{"compound": "Ta5Pt", "space_group": "C2/m", "system": "(100) biaxial strain, ε = -0.75%", "method": "EAM (force field)", "lowest zone-centre optic mode frequency (negative when imaginary) [cm-1]": 68.27}
{"compound": "ordered SrRu2Si1.5Ge0.5", "space_group": "Amm2", "system": "P = 7.5 GPa", "method": "r2SCAN", "lowest zone-centre optic mode frequency (negative when imaginary) [cm-1]": 128.8}
{"compound": "SnAgGe", "space_group": "F-43m", "method": "PBEsol", "lowest zone-centre optic mode frequency (negative when imaginary) [cm-1]": 95.51}
{"compound": "AgRhCuSi", "space_group": "F-43m", "method": "PBEsol", "lowest zone-centre optic mode frequency (negative when imaginary) [cm-1]": 144.3}
{"compound": "V2Pt3Zn", "space_group": "P4/mmm", "system": "-1.5% uniaxial strain along [001]", "method": "HSE06", "lowest zone-centre optic mode frequency (negative when imaginary) [cm-1]": 71.49}
{"compound": "Co3Ga", "space_group": "Fm-3m", "method": "r2SCAN", "remark": "doubtful", "lowest zone-centre optic mode frequency (negative when imaginary) [cm-1]": 188.7}
{"compound": "LiScNiSi", "space_group": "F-43m", "system": "biaxially strained by +2.4% in the (001) plane, cell otherwise fixed", "method": "r2SCAN", "lowest zone-centre optic mode frequency (negative when imaginary) [cm-1]": 186.1}
{"compound": "RbKAuAs", "space_group": "P21/m", "system": "-1.5% biaxial strain in the (010) plane", "method": "PBEsol", "lowest zone-centre optic mode frequency (negative when imaginary) [cm-1]": 41.88}
{"compound": "GaAl4N2P3", "space_group": "I-4m2", "system": "(001) biaxial strain, ε = -3.6%", "method": "PBEsol", "lowest zone-centre optic mode frequency (negative when imaginary) [cm-1]": 79.66}
{"compound": "Pb5Se3Te2", "space_group": "Immm", "method": "r2SCAN", "lowest zone-centre optic mode frequency (negative when imaginary) [cm-1]": -40.33}
{"compound": "Sc2ZrIn", "space_group": "P4/mmm", "system": "+2% biaxial strain in the (001) plane, other dimensions held", "method": "HSE06", "lowest zone-centre optic mode frequency (negative when imaginary) [cm-1]": 106.6}
{"compound": "niobium(II) oxide", "space_group": "Pm-3m", "system": "(110) biaxial strain, ε = +1%", "method": "PBEsol", "lowest zone-centre optic mode frequency (negative when imaginary) [cm-1]": 151.6}
{"compound": "TlScF6", "space_group": "R-3", "system": "under uniaxial strain of +3.6% in the [0001] direction, other dimensions fixed", "method": "r2SCAN", "lowest zone-centre optic mode frequency (negative when imaginary) [cm-1]": 95.88, "relative permittivity εr (electronic contribution, averaged over directions)": 2.414, "long-wavelength refractive index n∞ averaged over polarisation directions": 1.554, "birefringence n∥ − n⊥ relative to the optic axis": 0.049}
{"compound": "ordered AgInTe0.5Se1.5", "space_group": "C2", "method": "PBEsol", "lowest zone-centre optic mode frequency (negative when imaginary) [cm-1]": 26.63}
{"compound": "RbNaCdF6", "space_group": "P312", "system": "+3% shear strain between [11-20] and [0001]", "method": "r2SCAN", "lowest zone-centre optic mode frequency (negative when imaginary) [cm-1]": 35.71}